Calculated properties

TASK on r²SCAN geometries gives Ge (Fd-3m) with B on 0.463% of the Ge sites (2.0×10²⁰ cm⁻³) (periodic array of neutral dopants, at the undoped r2SCAN lattice, no spin-orbit coupling, conduction band edge taken at L) (remark: not checked against measurements) an E_VBM − EF (pristine host, rigid bands, equal hole concentration) of 0.170 eV and a DOS at the Fermi level in the rigid-band approximation (undoped host, same hole density) of 1.9e+21 per eV per cm³.

TASK on r²SCAN+rVV10 geometries gives phosphorus-doped 2H-WS2 (P63/mmc) at a doping level of 7.7×10²⁰ atoms/cm³ (2.08% S-site substitution) (bulk layered material, ordered neutral dopants, lattice constants fixed at pristine r2SCAN+rVV10 values, SOC neglected) (remark: not checked against measurements) an EV − EF (undoped host with the same number of holes in jellium) of 0.440 eV.

TASK on r²SCAN geometries gives crystalline InAs (F-43m) containing 6.25 Mg_In impurities per hundred In sites (1.1×10²¹ cm⁻³) (ordered neutral dopants, r2SCAN+rVV10 lattice parameters of the pristine host, spin-orbit coupling neglected) (remark: not checked against measurements) an EV − EF of 0.271 eV and a depth of EF below the CB edge of 1.116 eV.

LAK on r²SCAN+rVV10 geometries predicts that arsenic-doped 2H-MoSe2 (P63/mmc) at a doping level of 6.7×10²⁰ atoms/cm³ (2.08% Se-site substitution) (bulk layered material, ordered neutral dopants, lattice constants fixed at pristine r2SCAN+rVV10 values, SOC neglected) (remark: not checked against measurements; the sampled k-points may miss some valleys) has an EV − EF of 0.269 eV and a depth of EF below the CB edge of 1.274 eV.

HSE06 on r²SCAN geometries gives Si3Ge (P-4m2) with B on 6.25% of the Ge sites (7.5×10²⁰ cm⁻³) (ordered alloy, periodic array of neutral dopants, at the undoped r2SCAN lattice, no spin-orbit coupling) (remark: not checked against measurements) an E_VBM − EF (pristine host, rigid bands, equal hole concentration) of 0.277 eV and a DOS at the Fermi level in the rigid-band approximation (undoped host, same hole density) of 4.4e+21 per eV per cm³.

DFT (r2SCAN) predicts that the P-4m2 phase of Si3Ge with aluminum substituted for 2.08% of its germanium atoms (2.5×10²⁰ dopants per cm³) (ordered alloy, neutral dopants in a periodic supercell, undoped r2SCAN lattice parameters, without SOC) (remark: not checked against measurements) has an EV − EF (undoped host with the same number of holes in jellium) of 0.147 eV.

LAK on r²SCAN geometries gives B-doped Si (Fd-3m, 3.12 at.% substitutional B, 1.5×10²¹ cm⁻³) (non-SOC calculation, ordered array of neutral impurities, host at its undoped r2SCAN lattice constants) (remark: not checked against measurements) an EV − EF (undoped host with the same number of holes in jellium) of 0.390 eV.

r²SCAN on r²SCAN+rVV10 geometries predicts that arsenic-doped 2H-WSe2 (P63/mmc) at a doping level of 5.0×10²⁰ atoms/cm³ (1.56% Se-site substitution) (bulk layered material, ordered neutral dopants, lattice constants fixed at pristine r2SCAN+rVV10 values, SOC neglected) (remark: not checked against measurements) has an E_VBM − EF (pristine host, rigid bands, equal hole concentration) of 0.258 eV and a DOS at the Fermi level in the rigid-band approximation (undoped host, same hole density) of 4.2e+21 per eV per cm³.